formula, symmetry, theory, magnetic moment [μB/atom]
BiIn, Fm-3m, r2SCAN+rVV10, 0.00